First-principles data

formula  case  theory  remark  initial-state contribution to the Ga 1s binding energy shift from the average over Ga atoms in the defect-free film [eV]  initial-state Ga 1s core-level binding energy shift relative to the same atom in the defect-free structure [eV]
amorphous InGaZnO<sub>4</sub> cooled from the melt at 3 K/ps  Ga atom (bonded to 4 O; 3.52 Å from the defect) at interstitial H (charge -1; as a hydroxyl; nearest metals Zn at 2.3 Å, Zn at 2.5 Å, In at 2.6 Å, In at 2.6 Å and Ga at 3.0 Å)  r2SCAN  not checked against measurements; a learned potential made the glass; it may ionize in a larger cell; metals trap two of the electrons, and in HSE06 such forms are almost never as stable as charge +1; without the cell's charged background, about 0.2 eV higher per unit of positive charge; with the core hole its sign may differ  -0.05  -0.05